Calculated properties

r2SCAN run on orthorhombic Y2Os5B4 [Fmmm] finished: calculated band gap Eg = 0.0 eV
PBE run on orthorhombic Th2Ga3 [Cmcm] finished: calculated band gap Eg = 0.0 eV
HSE06 run on monoclinic Li4OsO6 [C2/m] finished: calculated band gap Eg = 2.1 eV
r2SCAN run on CsPb4LaF12 [Cmmm] finished: calculated band gap Eg = 4.6 eV
HSE06 run on ilmenite sodium antimonate [R-3] finished: calculated band gap Eg = 4.7 eV; vs measured: band gap = 3.6 eV (ilmenite)
HSE06 with spin-orbit coupling run on NiPdO4 [P2/c] finished: calculated band gap Eg = 2.5 eV
HSE06 run on Ag2Au3S5 [C2/m] finished: calculated band gap Eg = 0.8 eV
HSE06 run on orthorhombic YBiO2Cl2 [Imma] finished: calculated band gap Eg = 4.9 eV